First-principles data

## Fe5O7 (Cm)
r2SCAN+U shifted to the HSE06 gap results
theoretical optical absorption onset relative to Eg: 0.66 eV
E_onset (direct absorption, α = 10/μm): 1.92 eV
limiting efficiency of a 0.5-micrometre-thick solar cell based on the direct absorption spectrum: 13.9 %

## C11H10Cl2N2O4 (#2)
r2SCAN+rVV10 shifted to the HSE06 gap results
theoretical optical absorption onset relative to Eg: 0.01 eV
E_onset (direct absorption, α = 10/μm): 3.25 eV
optical absorption coefficient for vertical transitions at a wavelength of 589 nm: 0.00 per μm
limiting efficiency of a 0.5-micrometre-thick solar cell based on the direct absorption spectrum: 2.4 %

## Rb3Bi2InS6 (#12)
r2SCAN shifted to the HSE06 gap + spin-orbit coupling results
theoretical optical absorption onset relative to Eg: 0.41 eV
E_onset (direct absorption, α = 10/μm): 2.50 eV
optical absorption coefficient for vertical transitions at a wavelength of 589 nm: 0.045 per μm
limiting efficiency of a 0.5-micrometre-thick solar cell based on the direct absorption spectrum: 13.7 %

## Y4OsBr4 (#15)
r2SCAN+rVV10 shifted to the HSE06 gap results
theoretical optical absorption onset relative to Eg: 0.20 eV
E_onset (direct absorption, α = 10/μm): 1.87 eV
optical absorption coefficient for vertical transitions at a wavelength of 589 nm: 16 per μm
limiting efficiency of a 0.5-micrometre-thick solar cell based on the direct absorption spectrum: 28.1 %